Computed values

- near-interfacial O vacancy in the am-Al2O3/ZnO(11-20) heterostructure, in a-Al2O3, 5.3 Å from interface 1, site bonded to 3 Al, EF at the ZnO VBM, referenced to molecular O2: HSE06 (remark: one site in one model; not checked against measurements) formation energy of the defect with charge q = 0 6.14 eV
- O vacancy near the interface of HfO2/SiO2 on Si(001) (model 2), 2.0 Å into the amorphous HfO2 from interface 3, the second interface of SiO2 with HfO2, at a site bonded to 3 Hf, Fermi level at the VBM of Si, against O2 molecules: r2SCAN (remark: one site in one model; the defect moves or rebonds away from this site; a lower structure may be missing; not checked against measurements) formation energy of the defect with charge q = +2 3.61 eV